First-principles data

Formula; Symmetry; Case; Theory; Remark; Result; experiment
AlB2As3; P-6m2; at 8 GPa; PBE+D3(BJ); -; calculated band gap 0.00 eV; -
ZrTi4N5; I4/m; -1% biaxial strain in the (001) plane; GGA-PBEsol; -; volume 9.7 Å³/atom; -
CrFe2Al3; R32; -; GGA-PBE; -; energy of formation -0.13 eV/atom; -
Hg2SSe; P3m1; -1% biaxial strain in the (0001) plane; WC; -; "energy relative to the unstrained cell 1.361 meV/atom; mean in-plane stress, positive in tension -0.792 GPa"; -
AgCu5Pb2; Amm2; -; SevenNet-l3i5 (machine-learned potential); without LO-TO splitting; top optical phonon 191 cm-1; -
PbZnSe2; -; sheet; GGA-PBE; -; lowest optical phonon at the zone centre (negative if imaginary) 15.66 cm⁻¹; -
LiHgAs3O6; R3; -; GGA-PBEsol; -; "lowest optical phonon at the zone centre (negative if imaginary) 53.94 cm⁻¹; mean electronic relative permittivity 4.106; long-wavelength refractive index (mean over directions) 2.026; birefringence (extraordinary less ordinary index) -0.177"; -
NaZnAs; P4/nmm; +1.5% biaxial strain in the (001) plane; GGA-PBEsol; -; calculated smallest direct gap 0.393 eV; -
Zn3SO2; Cmc2_1; +0.5% biaxial strain in the (001) plane; GGA-PBE; -; "longest distance from Zn to its first shell of neighbours 2.028 Å; strain normal to the (001) plane -0.409 %"; -
ZrSiC2; R3m; -; TPSS; doubtful: it includes the strain energy of another functional's geometry; energy of formation -0.06 eV/atom; -
InGa2As3; I-4m2; +2.4% biaxial strain in the (001) plane, other dimensions held; PET-OMAD-S (machine-learned potential); -; lowest optical phonon at the zone centre (negative if imaginary) 57.04 cm⁻¹; -
rock-salt CdTe; Fm-3m; -; GGA-PBE; -; "density 7.002 g/cm³; mean distance to the nearest neighbour 3.053 Å; lattice constant a 6.106 Å; mean distance from the Cd site to its 6 nearest neighbours 3.053 Å"; CdTe (F-43m): density 5.85 g/cm³ (300 K)
Mg2CrMoO8; I-4m2; -; GGA-PBE; doubtful; hole mass (harmonic mean over directions) 6.144 m_e; -
La2YScO6; Amm2; -; revPBE; -; volume 15.6 Å³/atom; -
Ga3Al5N8; P3m1; P3m1 order with 25% unlike pairs; HSE06@PBE; -; calculated band gap 4.24 eV; -
LuScZr2O7; Imma; -; r2SCAN meta-GGA; -; energy of formation -3.63 eV/atom; -